DFT results

zinc-blende SiGe (F-43m), missing Si atom complexed with F in an interstitial position, atomically ordered alloy, net magnetization 1 μB/cell (q = 0), 2 μB/cell (q = -1) by DD-r2SCAN (remark: the same atoms are lower as another defect; the spin is unsure; such values missed their lab check) -> vertical emission energy for radiative capture of an electron by the defect in charge state 0 0.42 eV, E_abs for electron photoemission to the conduction band from q = -1 (vertical) 0.64 eV, vertical PL energy, valence band hole captured by the defect at q = -1 0.46 eV, vertical hole photoionization energy of the defect in charge state 0 0.68 eV
amorphous In-Ga-Zn oxide (In:Ga:Zn = 4:1:1), O atom (bonded to 2 In and 2 Zn; 3.53 Å from the defect) at interstitial H (charge +1; as a hydroxyl; nearest metals In at 2.3 Å, In at 2.6 Å, Zn at 2.6 Å, In at 2.6 Å and In at 2.8 Å) by LAK on r2SCAN geometries (remark: such values missed their lab check; a learned potential made the glass) -> ¹⁷O C_Q -2.48 MHz
gaseous GeI, name: iodogermylidyne radical by ωB97M-V//ωB97X-D3(BJ) -> energy of the optimised cation relative to the vertically ionised molecule -0.08 eV, energy change of the anion on relaxation from the neutral geometry -0.19 eV
isolated neutral Cu–Cs atom pair, lowest electronic state found, unrestricted calculation by scalar-relativistic r2SCAN -> expectation value of S² at a separation of 1.4 Å 0.00, expectation value of S² at a separation of 1.5 Å 0.00, expectation value of S² at a separation of 1.6 Å 0.00, expectation value of S² at a separation of 1.8 Å 0.00, expectation value of S² at a separation of 2 Å 0.00, expectation value of S² at a separation of 2.2 Å 0.00
4H-SiC (P63mc), Au on C's site, 4H polytype, hexagonal (h) C site, charge +3 by PBEsol (partly with r2SCAN force constants) + T-matrix (remark: not checked against measurements; the defect's scattering is probably a little low; a weak resonance can come from the cell's size; from a small supercell, whose images affect the defect strongly) -> resonant frequency of phonon–defect scattering 2.1 THz
Mo(110)-(2×1) with 0.5 ML of O in threefold hollow sites, N atom (in C9H17HfN2; bonded to 2 C and Hf) of reacted HfCp(NMe2)3 (split into C9H17HfN2 (on Mo and O) and C2H6N (on Mo)), θ = 0.89 nm⁻² by r2SCAN ΔSCF on r2SCAN+rVV10 geometries (remark: not checked against measurements; other products may be lower) -> initial-state part of the N 1s shift (relative to N bonded to 2 C and Hf in gaseous HfCp(NMe2)3, after adding the adsorbate-free surface's work function) 1.62 eV
the reaction WF5* → WF4* + F* on Si-terminated tetragonal WSi2(112) by r2SCAN+rVV10//rev-vdW-DF2 (remark: the same calculation in rev-vdW-DF2 missed its lab check; further bonds break past the saddle) -> forward barrier E_a,fwd, referenced to the adsorbed reactant 0.11 eV
Pd2Si (P-62m), free-standing 0.55 nm thick (0001) film, 3 atomic layers, both faces Pd/Si-terminated and cut 1.75 Å above the next Pd/Si layer by PBEsol + non-self-consistent spin-orbit coupling on rescaled r2SCAN geometries -> electronic density of states at the Fermi energy, N(E_F) 0.758 states/(eV atom)
AlAs, Si replacing Al, +1 charge state, 1 × 10²⁰ defects per cm³, excluding phonon scattering by free carriers by PBEsol (partly with r2SCAN force constants) + T-matrix and Boltzmann transport (remark: the same calculation in r2SCAN missed its lab check on dopants that give free carriers) -> average mass-only phonon-defect scattering rate at 0.5 THz 4.3e-06 ns⁻¹, average mass-only phonon-defect scattering rate at 1 THz 8e-05 ns⁻¹, average mass-only phonon-defect scattering rate at 1.5 THz 0.00054 ns⁻¹, average mass-only phonon-defect scattering rate at 2 THz 0.0033 ns⁻¹, average mass-only phonon-defect scattering rate at 3 THz 0.021 ns⁻¹, average mass-only phonon-defect scattering rate at 4 THz 0.019 ns⁻¹
rhombohedral Al2O3 (R-3c), corundum phase, [0001] compression, transverse and shear stresses relaxed by r2SCAN meta-GGA -> volumetric strain (expansion positive) under 12% compressive strain -6.9 %, volumetric strain (expansion positive) under 14% compressive strain -7.9 %, volumetric strain (expansion positive) under 16% compressive strain -8.9 %, volumetric strain (expansion positive) under 18% compressive strain -9.9 %, volumetric strain (expansion positive) under 20% compressive strain -10.8 %, volumetric strain (expansion positive) under 22% compressive strain -11.8 %
the gas-phase dissociative electron attachment e⁻ + WCl2(OH) → WCl2⁻ + OH by CCSD(T)//ωB97X-D3(BJ) (remark: not checked against measurements; a ground state's spin is unsure) -> thermochemical threshold E_th(0 K) 2.75 eV
amorphous In-Ga mixed oxide with a molar In-to-Ga ratio of 2:1, Ga atom (bonded to 4 O; 3.61 Å from the defect) at an O vacancy (charge 0; the missing O was bonded to 1 In and 2 Ga; nearest metals In at 1.7 Å, Ga at 1.8 Å, Ga at 2.5 Å, Ga at 3.3 Å and In at 3.4 Å) by LAK on r2SCAN geometries (remark: such values missed their lab check; a learned potential made the glass; includes a lasting rearrangement of the glass; the sign means little, as η is near 1) -> C_Q (e²qQ/h) of ⁷¹Ga -16.3 MHz
reaction Ir(C2H4)2(acac)* → Ir(CH3C(O)CC(CH3)O)(C2H4)2* + H* on Ir(211), acac: acetylacetonate by rev-vdW-DF2 (remark: this method missed its lab check; it probably has a faster way to split) -> forward barrier E_a,fwd, referenced to the adsorbed reactant 0.83 eV, transition-state energy referenced to the vapor-phase reactant -2.37 eV
monoclinic AuAl (P21/m), no deviation from stoichiometry, 92° between the a and c axes by r2SCAN + transition-state theory with r2SCAN vibrations (remark: this method missed its lab check on diffusion in compounds; a lower path may exist) -> Arrhenius activation energy at 300 °C of the net-transport (not tracer) diffusivity of whole formula units (across (100)) 2.10 eV, log10 of the net-transport (not tracer) diffusivity of whole formula units in cm²/s at 100 °C (across (100)) -28.8, log10 of the net-transport (not tracer) diffusivity of whole formula units in cm²/s at 300 °C (across (100)) -18.9, log10 of the net-transport (not tracer) diffusivity of whole formula units in cm²/s at 400 °C (across (100)) -16.2, formula-unit diffusivity prefactor across (100) (net transport, not tracer) 0.4 cm²/s, activation volume of the net-transport (not tracer) diffusivity of whole formula units (across (100)) 0.99 atomic volumes
reaction RuI2(g) → RuI(g) + I(g) by r2SCAN-D4//ωB97X-D3(BJ) (remark: not checked against measurements; includes a large, rough spin-orbit shift) -> bond strength (BDE, 0 K) 2.99 eV
Σ53 (950)[001] symmetric tilt grain boundary in bcc W by DFT (PBEsol) (remark: not checked against measurements) -> separation energy 5.23 J/m2